Simulation summary

HISS run on interstitial O in amorphous InGaZnO4 of low density (5.53 g/cm³), at a site where it rests at charge 0 as a peroxide ion, with O bonded to Zn at 2.00 Å, In at 2.16 Å, and O bonded to Zn at 2.06 Å, Zn at 2.11 Å, In at 2.28 Å (remark: a learned potential made the glass; not checked against measurements, and a related check on crystals missed; a single hole may be bound too weakly; one site in one model) finished: (0/1-) charge transition level below the CBM = 0.74 eV, (0/1-) charge transition level above the VBM = 2.70 eV